Calculated properties

According to r2SCAN+rVV10, the reaction [C4H9S]* + MoCl5 → Cl* + [C4H9S]MoCl4 at a full inhibitor layer of butanethiol (bound by BuSH + NH2* → C4H9S* + NH3; 3.4 per nm²), less one molecule per cell, on silicon (100)-(2×1) surface in which every dimer carries one NH<sub>2</sub> group and one hydrogen atom (NH<sub>2</sub> always on the same side of the row) (in-plane cell area 1.18 nm²) (remark: an unconfirmed saddle) has a transition-state Mo–S distance (reacting atoms) of 2.35 Å, a transition-state Cl–Si distance (reacting atoms) of 2.53 Å, a transition-state Mo–Cl distance (reacting atoms) of 2.47 Å and a transition-state S–Si distance (reacting atoms) of 2.87 Å.